Simulation summary

1. WMoGeSi3 (P4mm, tetragonal), indium at the silicon position (InSi) (next to 1 Ge, 4 Mo, 4 Si and 1 W), 16.7% In doping, +0.75% biaxial strain in the (001) plane: PBEsol density of states within about 0.4 eV of the Fermi energy 0.274 states/eV per atom